First-principles data

r2SCAN run on monoclinic NiCa2As2 [C2/m] finished: DOS(E_F) = 0.43 per eV per atom
r2SCAN run on orthorhombic Al2CuLa [Cmcm] finished: DOS(E_F) = 0.62 per eV per atom
r2SCAN run on orthorhombic Mo5WV2Ta [Cmc2_1] finished: DOS(E_F) = 0.50 per eV per atom
r2SCAN run on orthorhombic Ga2ZnNi5 [Cmmm] finished: DOS(E_F) = 0.27 per eV per atom
r2SCAN run on tetragonal AlCu4Zr5 [P4/mmm] finished: DOS(E_F) = 0.60 per eV per atom
r2SCAN run on KScCu2P2 [P-3m1] finished: DOS(E_F) = 0.19 per eV per atom
r2SCAN+rVV10 run on hexagonal Co2AsTe2 [P6_3/mmc] finished: DOS(E_F) = 0.47 per eV per atom
r2SCAN run on La2Au2Zn [C2/m] finished: DOS(E_F) = 0.87 per eV per atom
r2SCAN run on cubic GaCuPtNi [F-43m] finished: DOS(E_F) = 0.52 per eV per atom
r2SCAN run on orthorhombic GaRhY [Pnma] finished: DOS(E_F) = 0.66 per eV per atom
r2SCAN run on monoclinic Pt2BaSb2 [C2/m] finished: DOS(E_F) = 0.50 per eV per atom
r2SCAN run on cubic RhRuCrSi [F-43m] finished: DOS(E_F) = 0.89 per eV per atom
r2SCAN run on orthorhombic Au2AgMg5 [Pbam] finished: DOS(E_F) = 0.29 per eV per atom
r2SCAN run on Ba4Ag6F19 [I23] finished: DOS(E_F) = 0.23 per eV per atom
r2SCAN run on orthorhombic AuPt2ZnO6 [Cmmm] finished: DOS(E_F) = 0.25 per eV per atom
r2SCAN run on cubic IrMnHf2 [Fm-3m] finished: DOS(E_F) = 0.14 per eV per atom